Computed values

formula	case	functional	remark	binding energy Eb of the ruthenium 3d5/2 level with respect to the Fermi energy after calibration to one experimental line [eV]	EB(Ru 3d5/2) − EB(substrate Ru 3d5/2) [eV]
uncovered (0001) face of ruthenium	surface Ru atom (bonded to H and 9 Ru, and to C of the adsorbate; 0.1 Å above the adsorbate-free surface's top heavy atom; one of 2 alike) beside reacted SiH3(NEt2) (split into C4H10NSi (on Ru) and 3 × H (on Ru)), coverage 0.99 × 10¹⁴ cm⁻²	RPBE ΔSCF on r2SCAN+rVV10 geometries	its lab check passed, but had no case like this; other products may be lower	279.82	-0.18